| formula | symmetry | case | functional | remark | result | expt. |
|---|---|---|---|---|---|---|
| SnGeSi | Imm2, no. 44 | +1% [100] uniaxial strain | DFT-r2SCAN | - | longest distance from Ge to its first shell of neighbours 2.611 Å; mean transverse strain -0.217 % | - |
| iron (Fe) | I4/mmm, no. 139 | (001) plane strained biaxially by -1.5% | DFT-r2SCAN | - | computed band gap 0.00 eV | unstrained Fe (phase not stated): band gap = 0 eV (a metal, no gap) |
| AuCuI2 | P3m1, no. 156 | - | PET-OMat-S (machine-learned potential) | - | volume 31.2 Å³ per atom | - |
| SiSeH2 | P4/mmm, no. 123 | - | PET-OMAD-S (machine-learned potential) | without LO-TO splitting | highest zone-center phonon frequency 1441 cm⁻¹ | - |